Computed values

second transition state in the aqueous cleavage of the Ge-H bond of GeH(GeH3)2-H (a cluster model of germanium) by NH2O⁻, 3 further explicit waters, etchant at 1 mol/L, associative path; at this point: Ge-H breaks and 2 H transfers by ωB97M-V/SMD//B3LYP-D4 => Ge-H Wiberg bond order (bond to the leaving group) 0.18, intrinsic atomic orbital charge on the central Ge 0.48 e, intrinsic atomic orbital charge on the leaving H -0.30 e
the transition state in the aqueous oxidation of the Ge-H bond of Ge(SiH3)3-H (a cluster model of SiGe) by H2O2 with F⁻, 3 further explicit waters, etchant at 1 mol/L, its parts already together, one-step oxidation; at this point: Ge-O forms, H-O forms, Ge-H breaks, O-O breaks and H transfer by ωB97M-V/SMD//B3LYP-D4 (remark: probably too high, as this functional overestimates saddles with a long O-O bond) => Ge-H Wiberg bond order (bond to the leaving group) 0.61, intrinsic atomic orbital charge on the central Ge -0.08 e, intrinsic atomic orbital charge on the leaving H 0.07 e, Ge-O Wiberg bond order (forming bond) 0.13
transition state in the aqueous cleavage of the Ge-H bond of GeH(SiH3)2-H (a cluster model of SiGe) by F⁻ with NH4⁺, 3 further explicit waters, etchant at 1 mol/L, its parts already together, direct path with no adduct; at this point: Ge-F forms, Ge-N forms, Ge-H breaks and H transfer by ωB97M-V/SMD//B3LYP-D4 => Ge-H Wiberg bond order (bond to the leaving group) 0.26, intrinsic atomic orbital charge on the central Ge 0.39 e, intrinsic atomic orbital charge on the leaving H -0.22 e
transition state in the aqueous oxidation of the Ge-H bond of Ge(GeH3)3-H (a cluster model of germanium) by H2SO5, 3 further explicit waters, etchant at 1 mol/L, its parts already together, one-step oxidation; at this point: Ge-O forms, H-O forms, Ge-H breaks and O-O breaks by ωB97M-V/SMD//B3LYP-D4 (remark: probably too high, as this functional overestimates saddles with a long O-O bond) => Ge-H Wiberg bond order (bond to the leaving group) 0.71, intrinsic atomic orbital charge on the central Ge 0.05 e, intrinsic atomic orbital charge on the leaving H 0.01 e, Ge-O Wiberg bond order (forming bond) 0.09